DFT results

Crystal	Space group	System	Method	Remark	Result
RuCoNa$_{2}$O$_{4}$	C2/m	(010) surface plane, 7.6 Å thin film	PET-OMat-S (machine-learned potential)	-	specific surface energy 1.14 J/m2
ordered Zr₀.₅Ti₀.₅PCl	-	Bi replacing Ti (BiTi) in a sheet, site fraction 1/6	HSEsol	doubtful	ionization energy 6.07 eV
PtGeO$_{3}$	Cc	-	MACE-MPA-0 (machine-learned potential)	-	shear modulus (VRH average) 36.68 GPa; polycrystalline Young's modulus (Hill) 96.34 GPa; VRH Poisson's ratio 0.313; longitudinal acoustic velocity (polycrystalline average) 4.012 km/s; polycrystalline transverse sound velocity 2.092 km/s; θ$_{D}$ from the mean sound velocity 300.2 K
CuInTe$_{2}$ (copper indium telluride)	P$\bar{4}$m2	2D sheet, 1-layer	PBE+D3(BJ)	-	electron affinity χ 3.75 eV